DFT results

excess Ti atom dissolved in fluorosilicate glass (SiOF) at 7% F, lowest-energy site per supercell, averaged over supercells | r2SCAN (remark: not checked against measurements; the glass is a bond-switching model) | transition level above valence band (+3/+2): 0.21 eV | transition level above valence band (+2/+1): 3.08 eV | transition level above valence band (+1/0): 4.17 eV
Al1 As8 Ga7 [No. 216], F interstitial defect, ordered alloy | r2SCAN with HSE06 band edges (remark: a lower state may be missing; spin-orbit coupling matters here, and is left out; a charge may not be stable) | transition level above valence band (+1/-1): 0.09 eV | transition level below conduction band (+1/-1): 1.40 eV
4H-SiC [P63mc], Al on Si's site next to a vacancy of Si, on the hexagonal site of Si and the quasi-cubic site of Si, net spin 1 μB at charge 0 and 2 μB at charge -1, in a metastable form at charge 0 | DD-r2SCAN (remark: the same atoms are lower as another defect; may be a broken-symmetry spin state; the spin is unsure; the pair isn't bound at some charges) | transition level above valence band (0/-1): 0.62 eV | transition level below conduction band (0/-1): 2.88 eV
vanadium on Mo's site beside O on Te's site in free-standing monolayer 2H-MoTe2 | r2SCAN+rVV10+SOC (remark: such values missed their lab check) | transition level above valence band (-1/-2): 1.66 eV | transition level below conduction band (-1/-2): -0.63 eV | transition level relative to the vacuum level (-1/-2): -3.28 eV